DFT results

zircon-type ZrSiO4, P incorporated on the Si sublattice complexed with P incorporated on the Si sublattice, charge state 0 | DFT-r2SCAN (remark: such values missed their lab check, which had only other elements) | initial-state chemical shift of the zirconium 3d binding energy for one atom 2.6 Å from the centre of the defect, referenced to the perfect lattice 0.20 eV | initial-state chemical shift of the zirconium 3d binding energy for one atom 3.3 Å from the centre of the defect, referenced to the perfect lattice -0.66 eV | initial-state chemical shift of the zirconium 3d binding energy for one atom 3.6 Å from the centre of the defect, referenced to the perfect lattice -0.46 eV
ordered Hf0.5Zr0.5O2 [Pc, #7], Ti incorporated on the Hf sublattice complexed with Al incorporated on the Zr sublattice, ferroelectric orthorhombic phase with alternating (001) planes of Hf and Zr, q = -1 | DFT-r2SCAN (remark: such values missed their lab check, which had only other elements) | initial-state chemical shift of the zirconium 3d binding energy for one atom 2.9 Å from the centre of the defect, referenced to the perfect lattice -0.34 eV | initial-state chemical shift of the hafnium 4f binding energy for one atom 3.0 Å from the centre of the defect, referenced to the perfect lattice -0.41 eV | initial-state chemical shift of the hafnium 4f binding energy for one atom 5.3 Å from the centre of the defect, referenced to the perfect lattice -0.17 eV